Calculated properties

With r2SCAN on r2SCAN+rVV10 geometries, we obtain for the reaction Zr-O + NH3 → Zr-NH2 + H-O of one molecule with one Zr-O bond in amorphous ZrSiO4 (at one 1.99 Å bond picked as typical, with the attacked Zr bonded to 6 O, and the leaving O to 3 Zr at angles of 107° and 119° to the bond) (remark: not checked against measurements; a learned potential made the glass; other bonds change too; the search is unsure in glasses with a metal) an initial-state energy (molecule next to the bond) referenced to the free gas and the bare glass of 0.45 eV.

With PBE0-D3(BJ) on r2SCAN+rVV10 geometries, we obtain for the reaction Ga-O + H2S → Ga-SH + H-O of one molecule with one Ga-O bond in amorphous Ga2O3 (at one 2.01 Å bond picked as typical, with the attacked Ga bonded to 6 O, and the leaving O to 3 Ga at angles of 107° and 131° to the bond) (remark: not checked against measurements; a learned potential made the glass; other bonds change too; the search is unsure in glasses with a metal) an initial-state energy (molecule next to the bond) referenced to the free gas and the bare glass of 2.51 eV.